Simulation summary

DFT-HSE06 run on Mg2Zr4In9Pb [Cm], pair in the middle configuration (remark: doubtful: it includes the strain energy of another functional's geometry) finished: defect pairing energy (negative when pairing is favourable) = -0.090 eV